Calculated properties

crystal & system & method & remark & result \\
\hline
gas-phase abstraction Ni(tmeda)Cl2 + SiH3 → Ni(tmeda)Cl + SiH3Cl & tmeda: tetramethylethylenediamine & PBE0-D3(BJ)//ωB97X-D3(BJ) (ωB97X-V for some structures) & the same calculation in ωB97M-V missed its lab check on activation energies; the saddle lies below the separated products & Δ‡H at 298 K (doublet PES, referenced to separated reactants) -97.3 kJ mol⁻¹ \\
melt-quenched amorphous InGaZnO4 (quench rate 270 K/ps) & Ga atom (bonded to 5 O; 3.70 Å from the defect) at an O vacancy (charge 0; the missing O was bonded to 1 In and 3 Zn; nearest metals In at 1.4 Å, Zn at 1.7 Å, Zn at 2.1 Å, Zn at 2.4 Å and Ga at 3.7 Å) & LAK on r2SCAN geometries & such values missed their lab check; a learned potential made the glass & C_Q (e²qQ/h) of ⁷¹Ga -20.7 MHz \\
metathesis reaction MoCl5(g) + SiH3N(CH3)2(g) → Mo(N(CH3)2)Cl4(g) + SiH3Cl(g) & - & transition-state theory with Eckart tunneling on PW6B95-D3(BJ)//ωB97X-D3(BJ) & not checked against measurements; overstated, as the saddle lies below the reactants & log10 rate constant (cm3 molecule-1 s-1, 100 °C, high-P limit) -17.2; log10 rate constant (cm3 molecule-1 s-1, 200 °C, high-P limit) -17.1; log10 rate constant (cm3 molecule-1 s-1, 300 °C, high-P limit) -17.0; log10 rate constant (cm3 molecule-1 s-1, 400 °C, high-P limit) -16.9 \\
native cobalt oxide, modelled as wurtzite CoO(0001) with 5.7 bridging OH/nm² & reaction [C5H7O2]* + HfCl4 → Cl* + [C5H7O2]HfCl3* at a full inhibitor layer of acetylacetone (enol) (bound by Hacac + OH* → C5H7O2* + H2O; 2.8 per nm²), A = 1.40 nm², P = 10 Pa & transition-state theory on r2SCAN+rVV10 & not checked against measurements; from a constrained structure, not a true saddle; other bonds change too; with estimated vibrations & log10 of the net rate per site in s⁻¹ at 150 °C, ignoring competing reactions 4.1; log10 of the net rate per site in s⁻¹ at 250 °C, ignoring competing reactions 4.0; log10 of the net rate per site in s⁻¹ at 350 °C, ignoring competing reactions 3.9 \\
(0001)-oriented crystalline SiO2 (α-quartz) with 9.7 geminal surface hydroxyls per nm² & C atom (in C8H26N4Sn; bonded to 3 H and N; one of 8 alike) of reacted Sn(NMe2)4 (turned into C8H26N4Sn (with H2 from the slab, on O)), adsorption density 0.70 nm⁻² & r2SCAN ΔSCF on r2SCAN+rVV10 geometries & not checked against measurements; other products may be lower & XPS chemical shift of C 1s relative to carbon bonded to 3 H and N in gaseous tetrakis(dimethylamino)tin 0.64 eV; C 1s core-level shift in the initial-state approximation, referenced to C bonded to 3 H and N in gaseous tetrakis(dimethylamino)tin 1.39 eV; final-state (screening) part of the C 1s shift (relative to C bonded to 3 H and N in gaseous Sn(NMe2)4) -0.75 eV \\
amorphous In-Ga-Zn oxide (In:Ga:Zn = 2:1:1) & O atom (bonded to 3 In and 1 Ga; 2.72 Å from the defect) at an O vacancy (charge +2; the missing O was bonded to 1 In and 2 Ga; nearest metals In at 2.1 Å, Ga at 2.6 Å, Ga at 2.7 Å, Zn at 3.2 Å and In at 3.3 Å) & DFT (r2SCAN) & such values missed their lab check; a learned potential made the glass & ¹⁷O C_Q -1.39 MHz; electric field gradient asymmetry parameter 0.61 \\
C in place of one Si atom 0.3 Å below the Ni/Si-terminated NiSi(111) surface & axes b < a < c & rev-vdW-DF2 & this method missed its lab check on pure metals & C-on-Si formation energy E_form (chemical potentials: gas-phase CH4 − 2 H2 for C, elemental solid for Si) 3.57 eV; energy change on moving the impurity to this site from an equivalent site 4.9 Å below the surface -0.65 eV \\
HF2⁻-induced splitting of Y(OH)2(H2O)-OY(OH)2(H2O) (Y2O3 model cluster) at its Y–O bond under aqueous conditions & 3 additional explicit water molecules, 1 M etchant, alternative to the lowest pathway found, incoming group binds to the metal first & PBE0-D3(BJ)/SMD//B3LYP-D4 & this method missed its lab check; the metal has fewer neighbors than in many solids, so may react far more easily than its film; the metal may hold too few waters; ωB97M-V's barriers on metals are below measured ones; forms with a further bridge, which can be much lower, were left out & maximum Gibbs energy rise from the reactants or any minimum to a later transition state at 25 °C 41.8 kJ mol⁻¹ \\
the gas-phase reaction Y(NEtMe)3 + H2O → Y(NEtMe)2(OH) + HNEtMe & - & PBE0-D3(BJ) & not checked against measurements & reaction enthalpy at 298 K -69.6 kJ mol⁻¹; ΔrS(298 K, 1 bar) 54 J/(mol K) \\
a-SiOCN (11 at.% H, Si40O40N18C10H14 supercell) & reaction Si-C + H2 → Si-H + H-C of one molecule with one Si-C bond, at one 1.83 Å bond picked as typical, with the attacked Si bonded to 1 O, 1 N and 2 C, and the leaving C to 4 Si at angles of 105°, 107° and 117° to the bond & r2SCAN+rVV10 & this method missed its lab check on reaction energies; the glass is a bond-switching model & ΔG of reaction at 25 °C, 1 bar per gas 1.26 eV; ΔG of reaction at 400 °C, 1 bar per gas 1.76 eV; ΔG of reaction at 900 °C, 1 bar per gas 2.43 eV \\
fragmentation of gaseous In(O2CH)2 into In(O2CH) and O2CH⁻ upon electron capture & - & CCSD(T)//ωB97X-D3(BJ) & not checked against measurements & 0 K thermochemical threshold energy -1.29 eV \\
substitutional Ru on the Hf site in freestanding 1T-HfS2 monolayer & - & hybrid DFT (HSE06) & a hybrid suits the metal reservoir poorly; a lower bound, as the guest's own compounds aren't counted; not checked against measurements & formation enthalpy of the neutral defect, ΔHf(q = 0), Hf-rich, Ru chemical potential set by hcp Ru 4.97 eV; formation enthalpy of the neutral defect, ΔHf(q = 0), S-rich, Ru chemical potential set by hcp Ru -0.34 eV \\